DFT results

Within DFT-LDA, InCo (Pm$\bar{3}$m, #221) (remark: doubtful: it includes the strain energy of another functional's geometry) is found to have an E$_{form}$ of 0.06 eV per atom.
ordered SnS$_{1.5}$Se$_{0.5}$ (Pmc2$_{1}$, #26) (+2.4% [010] uniaxial strain, lateral dimensions fixed) was studied in DFT-LDA, where its electron effective mass m* equals 0.31 m₀.
Ru$_{2}$Al$_{9}$ (P2$_{1}$/c, #14) (3 GPa) was studied in DFT (PBE), where its largest Ru–ligand distance in the first coordination shell equals 2.564 Å and its volume strain ε$_{V}$ equals -2.853 %.
Zn2SnGeO6 (R3) was studied in rVV10+U, where its calculated lowest direct band-gap energy E$_{dir}$ equals 2.005 eV.